Formula, Symmetry, System, Functional, Remark, Result
ZrB2, P6/mmm, Na migration by the interstitial mechanism, PBEsol on r2SCAN geometries, not checked against measurements; may not be converged with the cell's size, solution energy at the highest saddle (against bulk Na) 12.31 eV
hafnium diboride (HfB2), "P6/mmm, hexagonal", interstitial platinum (Pt_i) diffusion, PBEsol on r2SCAN geometries, not checked against measurements; may not be converged with the cell's size, solution energy at the highest saddle (against bulk Pt) 12.78 eV
zirconium (Zr), "P6_3/mmc, hexagonal", interstitial lithium (Li_i) diffusion, r²SCAN, not checked against measurements, solution energy at the highest saddle (against bulk Li) 2.55 eV